DFT results

According to r²SCAN+rVV10, the (110) surface of RuIr2NiAl4 intermetallic in No. 99 (10.5 Å film) has a surface energy per unit area of 2.5 J/m². According to PET-OMat-S (machine-learned potential), the (010) surface of CuCdAlTe3 in Cm (4.3 Å film) has a surface energy per unit area of 0.2 J/m². At the hybrid DFT (HSE06) level, the (110) surface of Sc2InAlN4 in P4/mmm (8.9 Å film) shows a surface energy per unit area of 0.9 J/m². At the r²SCAN-L level, the (110) surface of Cs2RbAsF6 in No. 225 (13.3 Å film) (remark: doubtful: it includes the strain energy of another functional's geometry) shows a surface energy per unit area of 0.2 J/m². According to hybrid DFT (HSE06), the (111) surface of antifluorite K2Po (4.8 Å film) has a surface energy per unit area of 0.1 J/m². At the hybrid DFT (HSE06) level, the (110) surface of MgLaYAl intermetallic in No. 216 (10.6 Å film) (remark: doubtful: it includes the strain energy of another functional's geometry) shows a surface energy per unit area of 1.0 J/m². According to r²SCAN+rVV10, the (001) surface of LaNiGe2 (lanthanum nickel germanide) in No. 62 (10.5 Å film) has a surface energy per unit area of 1.4 J/m². At the PET-OMat-S (machine-learned potential) level, the (100) surface of LaAuZn2Ge (lanthanum gold zinc germanide) in No. 107 (8.5 Å film) shows a surface energy per unit area of 0.9 J/m². According to EAM (force field), the (11-20) surface of CoPtNi5 in R3m (3.8 Å film) has a surface energy per unit area of 2.3 J/m². According to hybrid DFT (HSE06), the (100) surface of AgCd2GaS4 in I-42m (11.5 Å film) has a surface energy per unit area of 0.6 J/m². According to DFT (PBEsol), the (100) surface of Ta2VRu5 intermetallic in No. 55 (13.3 Å film) has a surface energy per unit area of 3.2 J/m². At the MS0 level, the (11-20) surface of RaCa2As2 (radium calcium arsenide) in No. 164 (7.3 Å film) (remark: doubtful: it includes the strain energy of another functional's geometry) shows a surface energy per unit area of 0.7 J/m².